monoclinic TaLuS4 [C2/c], under uniaxial strain of +1% in the [001] direction; r2SCAN+SOC; calculated bandgap energy: 0.78 eV
Cu2ZnSiS2Se2 [Fmm2], -3% biaxial strain in the (001) plane, other dimensions held; PBEsol; calculated bandgap energy: 1.09 eV
triclinic ordered In0.5Al0.25Ga0.25S [P1]; LDA; calculated bandgap energy: 0.70 eV
BN [F-43m], -0.5% biaxial strain in the (111) plane; PBEsol; calculated bandgap energy: 4.29 eV [measured: unstrained BN (zincblende, F-43m): band gap 6.4 eV (300 K)]
trigonal AlGa2PAs2 [P3m1], pressurized to 4 GPa; ωB97X; calculated bandgap energy: 6.26 eV
trigonal Lu3Sb2S [P-3m1], at the lattice parameters of Sc3Sb2S; HSE06; calculated bandgap energy: 0.00 eV
cubic Sc6Mg2C [Fm-3m]; HSE06; calculated bandgap energy: 0.00 eV
BaMg2SbBi [P3m1], on the lattice of SrMg2SbBi; TM; calculated bandgap energy: 0.70 eV
Ag3Te [Pm-3m]; HSE06; calculated bandgap energy: 0.00 eV
tetragonal SnPt2Co [P4/mmm]; PBEsol (remark: not the ground state); calculated bandgap energy: 0.00 eV
trigonal Mg2SrPAs [P3m1], at the lattice parameters of CaMg2PAs; evGW0@r2SCAN; calculated bandgap energy: 2.18 eV
tetragonal PdTa [P4/mmm]; HSEsol; calculated bandgap energy: 0.00 eV
tetragonal In2MgSe4 [I-42m], +0.8% equibiaxial strain in (110); HISS; calculated bandgap energy: 2.39 eV
dehydroxylated pyrophyllite (Al2Si4O11) [P-1]; GW (G0W0@PBEsol); calculated bandgap energy: 7.21 eV
orthorhombic CdAuCsTe2 [Cmme]; sX-LDA; calculated bandgap energy: 2.13 eV
L12 Pt3Ti, under uniaxial strain of -1% in the [111] direction; optB86b-vdW; calculated bandgap energy: 0.00 eV